Calculated properties

compound  symmetry  theory  remark  highest phonon wavenumber at q = 0 (without LO–TO splitting) [cm-1]
Ba2Pd6CuP  R-3m  PBEsol  without LO-TO splitting  416
Ir₃Zn  P6̄m2  PBEsol  without LO-TO splitting  241
CoNi₄  I4/m  MACE-MPA-0 (machine-learned potential)  without LO-TO splitting  254
Ta₆Co₇  R3̄m  MACE-MPA-0 (machine-learned potential)  without LO-TO splitting  283
Hg₃S₂Se  Cmc2₁  PET-MAD-S 1.6 (machine-learned potential)  without LO-TO splitting  267
ordered CoGa₀.₇₅Al₀.₂₅  P4/mmm  r2SCAN  without LO-TO splitting  380
Zr3Te  P4/mmm  PBEsol  without LO-TO splitting  201
BiRhBr₆  C2  rVV10  without LO-TO splitting  228
Sc3Cu2Al  P4/mmm  PBEsol  without LO-TO splitting  288
BaIn₄Bi₂  P4₂/mnm  PET-MAD-S 1.6 (machine-learned potential)  without LO-TO splitting  108
CsInVCl₆  P312  PBEsol  not the ground state; without LO-TO splitting  295
BaHfSe3  Cmcm  PBEsol  without LO-TO splitting  232
V₄WRu  P4/mmm  PBEsol  without LO-TO splitting  336
Au₂ZnGa₂  P3̄m1  PET-OMat-S (machine-learned potential)  without LO-TO splitting  176
CaPtH4  Immm  PET-MAD-S 1.6 (machine-learned potential)  without LO-TO splitting  2129
BaAu2GeTe4  I222  PBEsol  doubtful: it relaxed to a cell whose proportions differ from the given one's by over 8%; without LO-TO splitting  216
RhNi₄  I4/mmm  r2SCAN  doubtful; without LO-TO splitting  284
Mg₂Zn₃Al₂  C2/m  PBEsol  without LO-TO splitting  279
Pb₄SnS₅  C2/m  PBEsol  without LO-TO splitting  220
BaSr₂Zn₄  Immm  PBEsol  without LO-TO splitting  150
Sc₂ZrIn  I4̄m2  MACE-MPA-0 (machine-learned potential)  without LO-TO splitting  189
ordered Mg₀.₅Zn₀.₅Pd  P4/mmm  PBEsol  without LO-TO splitting  281
Mo₂Ru₃Ni  P6̄m2  r2SCAN  doubtful; without LO-TO splitting  258
ordered W₀.₆Mo₀.₄Ge₀.₄Si₁.₆  C2/m  PBEsol  without LO-TO splitting  424